SCAN gives Si2Se3 (R-3m) (on the lattice of Ge2Se3) a DOS within ~0.2 eV of EF of 0.249 states/eV per atom.

PBEsol+SOC predicts that MnCoZn4 (P4/mmm) has a DOS within ~0.2 eV of EF of 0.559 states/eV per atom, a largest on-site spin moment of 2.617 μ_B and a maximum on-site orbital magnetic moment (absolute value) of 0.011 μ_B.

N12 gives VMo6 (R-3m) a DOS within ~0.2 eV of EF of 0.545 states/eV per atom.

MS-PBEl gives InGa2N2As (Imm2) (-1.5% biaxial strain in the (001) plane) a DOS within ~0.2 eV of EF of 0.162 states/eV per atom, a ΔE vs. the undeformed cell of 2.929 meV atom⁻¹ and a mean in-plane normal stress in the tension-positive convention of -2.036 GPa.

LDA (VWN) predicts that LaEr2In (P4/mmm) (remark: doubtful) has a DOS within ~0.2 eV of EF of 6.086 states/eV per atom and a mean Fermi speed of 0.515 10⁵ m/s.

OFR2 gives Mg3Pd2In (P4/mmm) a DOS within ~0.2 eV of EF of 0.320 states/eV per atom.

PBEsol gives HfTiPd2W2 (Imm2) (+0.75% uniaxial strain along [010]) a DOS within ~0.2 eV of EF of 1.074 states/eV per atom, a ΔE vs. the undeformed cell of 0.934 meV atom⁻¹ and a σ_uniaxial (tensile > 0) of 2.004 GPa.

TASK gives LaPdGaSn (R3m) (on the lattice of LaPdGaAl) a DOS within ~0.2 eV of EF of 0.396 states/eV per atom and a mean Fermi speed of 6.512 10⁵ m/s.

TASK gives MgWRh2 (P4/mmm) (+4.5% biaxial strain in the (100) plane, other dimensions held) a DOS within ~0.2 eV of EF of 0.638 states/eV per atom and a mean Fermi speed of 4.971 10⁵ m/s.

HSEsol predicts that CoRh2Pt (I-4m2) (on the lattice of RuRh2Pt) has a DOS within ~0.2 eV of EF of 0.631 states/eV per atom, a DOS spin polarization near EF of 28.23 % and a largest on-site spin moment of 2.453 μ_B.

HSEsol+SOC predicts that W2MoC2Si (Cm) has a DOS within ~0.2 eV of EF of 0.177 states/eV per atom.

HSE06 predicts that Sc2GeC (R3m) has a DOS within ~0.2 eV of EF of 0.188 states/eV per atom, a mean Fermi speed of 8.455 10⁵ m/s, a Voigt–Reuss–Hill shear modulus of 69.96 GPa, a modulus of elasticity (Hill average) of 172.4 GPa, an elastic tensor component C11 of 220.5 GPa and an elastic tensor component C12 of 66.46 GPa.

OFR2 gives Ta3V2N5 (P-6m2) a DOS within ~0.2 eV of EF of 0.090 states/eV per atom.

HSE06 predicts that HfTa2Ge2Si4 (C222) has a DOS within ~0.2 eV of EF of 0.167 states/eV per atom.

vdW-DF-C09 gives WIrTiAl (F-43m) (on the lattice of NbIrTiAl) a DOS within ~0.2 eV of EF of 1.306 states/eV per atom, a mean Fermi speed of 2.979 10⁵ m/s and a largest on-site spin moment of 0.000 μ_B.

r²SCAN gives WMn2Ga (Fm-3m) a DOS within ~0.2 eV of EF of 0.400 states/eV per atom, a mean Fermi speed of 3.826 10⁵ m/s, a DOS spin polarization near EF of -11.97 % and a largest on-site spin moment of 3.312 μ_B.

PBEsol predicts that Cu3AsS4 (P-43m) (+0.8% biaxial strain in the (001) plane) has a DOS within ~0.2 eV of EF of 0.318 states/eV per atom, a ΔE vs. the undeformed cell of 0.604 meV atom⁻¹ and a mean in-plane normal stress in the tension-positive convention of 0.678 GPa.

TM predicts that Nb3MoAl2C2 (P3m1) has a DOS within ~0.2 eV of EF of 0.385 states/eV per atom.

r²SCAN+SOC gives Zr2NbC2 (C2/c) a DOS within ~0.2 eV of EF of 0.395 states/eV per atom.

PBEsol gives V2Cu3Zn (P4/mmm) a DOS within ~0.2 eV of EF of 0.878 states/eV per atom, a Voigt–Reuss–Hill shear modulus of 56.75 GPa, a modulus of elasticity (Hill average) of 153.1 GPa, an elastic tensor component C11 of 218.9 GPa, an elastic tensor component C12 of 134.7 GPa and an elastic tensor component C13 of 147.3 GPa.

HSE06 gives Sc2TiGeN (P4/mmm) (on the lattice of Sc2TiSnN) a DOS within ~0.2 eV of EF of 0.420 states/eV per atom, a DOS spin polarization near EF of -5.44 % and a largest on-site spin moment of 0.980 μ_B.

LDA gives PtCu2Al4 (Cmmm) a DOS within ~0.2 eV of EF of 0.183 states/eV per atom.

PBEsol predicts that ZnCu6Si (P-6m2) has a DOS within ~0.2 eV of EF of 0.293 states/eV per atom.

r²SCAN gives TaTi3C4 (Cmmm) a DOS within ~0.2 eV of EF of 0.215 states/eV per atom.